Simulation summary

CdCl2-type CoCl2 in R-3m, using the Hubbard-U-corrected r2SCAN-rVV10 structure by HSE (remark: on the structure from r²SCAN+U+rVV10) -> high-frequency relative permittivity 3.41
RbTiO(AsO4) in Pna21, geometry optimized at the r²SCAN+rVV10 level by r²SCAN -> high-frequency relative permittivity 3.60
α-Bi2Mo3O12 by r2SCAN+D3 (remark: D3 may have made this false) -> high-frequency relative permittivity 5.17
rock-salt BaS in Fm-3m by PBE0 -> high-frequency relative permittivity 4.24; vs lab value: electronic permittivity 4.5 (rock-salt)